Calculated properties

Crystal & Space group & Case & Functional & Remark & Result & observed \\
\hline
Au$_{2}$CdGeSe$_{4}$ & I$\bar{4}$2m, No. 121 & - & LDA & - & lowest Γ-point phonon frequency excluding acoustic modes (imaginary reported as negative) -30.37 cm⁻¹ & - \\
SiSn & R-3m & - & PBE & - & lowest Γ-point phonon frequency excluding acoustic modes (imaginary reported as negative) 54.12 cm⁻¹ & - \\
Rb2PbCdI6 & P4/mmm & - & PET-MAD-S 1.6 (machine-learned potential) & - & lowest Γ-point phonon frequency excluding acoustic modes (imaginary reported as negative) -36.03 cm⁻¹ & - \\
Sr$_{2}$WReO$_{6}$ & Fm$\bar{3}$m, No. 225 & - & SevenNet-l3i5 (machine-learned potential) & - & lowest Γ-point phonon frequency excluding acoustic modes (imaginary reported as negative) -170.1 cm⁻¹ & - \\
ordered K$_{0.5}$Li$_{0.5}$NbO$_{3}$ & R32, No. 155 & - & SevenNet-0 (machine-learned potential) & - & lowest Γ-point phonon frequency excluding acoustic modes (imaginary reported as negative) -216.5 cm⁻¹ & - \\
wurtzite HgS & - & same cell size and shape as CdS & CHGNet 0.3.0+D3(BJ) (machine-learned potential) & - & lowest Γ-point phonon frequency excluding acoustic modes (imaginary reported as negative) 24.01 cm⁻¹ & - \\
SiO$_{2}$ & P6$_{3}$22, No. 182 & at p = 8 GPa & PBE & doubtful & lowest Γ-point phonon frequency excluding acoustic modes (imaginary reported as negative) -83.63 cm⁻¹ & - \\
CdI2-type PtSe$_{2}$ & - & shear strain of +2.25% between the [1$\bar{1}$00] and [0001] directions & PBE+D3(BJ) & - & lowest Γ-point phonon frequency excluding acoustic modes (imaginary reported as negative) 159.8 cm⁻¹ & - \\
WMo$_{2}$ & P$\bar{3}$m1, No. 164 & (0001) plane strained biaxially by +3.6% & EAM (force field) & - & lowest Γ-point phonon frequency excluding acoustic modes (imaginary reported as negative) 145.9 cm⁻¹ & - \\
Cs$_{2}$PbO$_{3}$ & Cmc2$_{1}$, No. 36 & at p = 2 GPa & PBEsol & - & lowest Γ-point phonon frequency excluding acoustic modes (imaginary reported as negative) 44.21 cm⁻¹; mean high-frequency relative permittivity 4.148; static refractive index n(0) averaged over directions 2.037 & - \\
Nb$_{2}$TaGeO$_{8}$ & Pmm2, No. 25 & - & SevenNet-l3i5 (machine-learned potential) & doubtful: it relaxed to a cell whose proportions differ from the given one's by over 8% & lowest Γ-point phonon frequency excluding acoustic modes (imaginary reported as negative) -153.1 cm⁻¹ & - \\
rock-salt NaBr & Fm-3m & +1.5% biaxial strain in the (001) plane & PET-OMat-S (machine-learned potential) & - & lowest Γ-point phonon frequency excluding acoustic modes (imaginary reported as negative) 105.2 cm⁻¹ & - \\
HfGeO$_{4}$ & P$\bar{4}$m2, No. 115 & same cell size and shape as HfTiO$_{4}$ & SevenNet-l3i5 (machine-learned potential) & - & lowest Γ-point phonon frequency excluding acoustic modes (imaginary reported as negative) -130.4 cm⁻¹ & - \\
ordered LiCd$_{0.5}$Zn$_{0.5}$P & R3m, No. 160 & (0001) plane strained biaxially by -1% & PBEsol & - & lowest Γ-point phonon frequency excluding acoustic modes (imaginary reported as negative) 79.40 cm⁻¹ & - \\
YSc4InN6 & P4mm & - & PET-OMat-S (machine-learned potential) & - & lowest Γ-point phonon frequency excluding acoustic modes (imaginary reported as negative) 93.32 cm⁻¹ & - \\
B2 NiAl & Pm-3m & -2.4% uniaxial strain along [001] & EAM (force field) & - & lowest Γ-point phonon frequency excluding acoustic modes (imaginary reported as negative) 322.7 cm⁻¹ & - \\
CoRuPt2Ni4 & Pmmm & - & SevenNet-l3i5 (machine-learned potential) & - & lowest Γ-point phonon frequency excluding acoustic modes (imaginary reported as negative) 79.84 cm⁻¹ & - \\
C & Fd$\bar{3}$m, No. 227 & shear strain of +5.4% between the [110] and [001] directions & PBEsol & - & lowest Γ-point phonon frequency excluding acoustic modes (imaginary reported as negative) 1239 cm⁻¹; mean high-frequency relative permittivity 5.890; static refractive index n(0) averaged over directions 2.427 & unstrained C (diamond, Fd-3m): electronic permittivity = 5.7 (square of refractive index), refractive index = 2.42 (visible light) \\
PdCo$_{3}$ & Pmmm, No. 47 & - & EAM (force field) & - & lowest Γ-point phonon frequency excluding acoustic modes (imaginary reported as negative) 113.4 cm⁻¹ & - \\
Cu2MgSiO4 & P-3m1 & - & SevenNet-0 (machine-learned potential) & - & lowest Γ-point phonon frequency excluding acoustic modes (imaginary reported as negative) -62.05 cm⁻¹ & - \\
La$_{2}$YTiO$_{6}$ & P3m1, No. 156 & - & SevenNet-l3i5 (machine-learned potential) & - & lowest Γ-point phonon frequency excluding acoustic modes (imaginary reported as negative) -94.52 cm⁻¹ & - \\
Al$_{2}$NP & P$\bar{6}$m2, No. 187 & - & PET-MAD-S 1.6+D3(BJ) (machine-learned potential) & doubtful: it relaxed to a cell whose proportions differ from the given one's by over 8% & lowest Γ-point phonon frequency excluding acoustic modes (imaginary reported as negative) -258.1 cm⁻¹ & - \\
Hf$_{4}$ZrC$_{4}$O & R3m, No. 160 & - & MACE-MPA-0 (machine-learned potential) & - & lowest Γ-point phonon frequency excluding acoustic modes (imaginary reported as negative) 69.00 cm⁻¹ & - \\
wurtzite ZnO & P6$_{3}$mc, No. 186 & - & PBE & - & lowest Γ-point phonon frequency excluding acoustic modes (imaginary reported as negative) 88.36 cm⁻¹ & - \\